First-principles data

formula, symmetry, method, result
ZnAuLaAs2, P3m1, "r2SCAN+rVV10, harmonic", "lowest Γ-point optical phonon frequency (r2SCAN, negative if imaginary) 45 1/cm; maximum Γ-point phonon frequency ω_max (r²SCAN, no non-analytic term correction) 188 1/cm; minimum r2SCAN phonon frequency at cell-doubling zone-boundary points (negative if imaginary) -24 1/cm; phonon ω_min (r2SCAN, negative if imaginary, else 0) -24 1/cm; r²SCAN maximum phonon frequency ω_max 225 1/cm"
LiCaN, Pnma, "r2SCAN, harmonic", "lowest Γ-point optical phonon frequency (r2SCAN, negative if imaginary) 131 1/cm; maximum Γ-point phonon frequency ω_max (r²SCAN, no non-analytic term correction) 627 1/cm; minimum r2SCAN phonon frequency at cell-doubling zone-boundary points (negative if imaginary) 79 1/cm; phonon ω_min (r2SCAN, negative if imaginary, else 0) 0 1/cm; r²SCAN maximum phonon frequency ω_max 640 1/cm; mean vibrational frequency from the r²SCAN functional 339 1/cm"
TaHf2C2, C2/c, "r2SCAN, harmonic", "lowest Γ-point optical phonon frequency (r2SCAN, negative if imaginary) 93 1/cm; maximum Γ-point phonon frequency ω_max (r²SCAN, no non-analytic term correction) 667 1/cm; minimum r2SCAN phonon frequency at cell-doubling zone-boundary points (negative if imaginary) 52 1/cm; phonon ω_min (r2SCAN, negative if imaginary, else 0) 0 1/cm; r²SCAN maximum phonon frequency ω_max 667 1/cm; mean vibrational frequency from the r²SCAN functional 324 1/cm"
Sc2CaTe4, P2/m, "r2SCAN+rVV10, harmonic", "lowest Γ-point optical phonon frequency (r2SCAN, negative if imaginary) 60 1/cm; maximum Γ-point phonon frequency ω_max (r²SCAN, no non-analytic term correction) 257 1/cm; minimum r2SCAN phonon frequency at cell-doubling zone-boundary points (negative if imaginary) 32 1/cm; phonon ω_min (r2SCAN, negative if imaginary, else 0) 0 1/cm; r²SCAN maximum phonon frequency ω_max 265 1/cm; mean vibrational frequency from the r²SCAN functional 132 1/cm"